Computed values

Within r2SCAN+rVV10, ordered Ba0.5Sr0.5AgP (P-3m1) is found to have a square root of the c-axis mean-square displacement (MSD) of Ba at 298 K of 0.093 angstrom, an rms vibrational amplitude of barium in a direction perpendicular to c at 298 K of 0.095 angstrom, a square root of the c-axis mean-square displacement (MSD) of Sr at 298 K of 0.091 angstrom, an rms vibrational amplitude of strontium in a direction perpendicular to c at 298 K of 0.097 angstrom, a square root of the c-axis mean-square displacement (MSD) of Ag at 298 K of 0.110 angstrom and an rms vibrational amplitude of silver in a direction perpendicular to c at 298 K of 0.097 angstrom.